First-principles data

[HSE06] Ca2Nb2O7 (P-31m): calculated minimum direct energy gap = 6.16 eV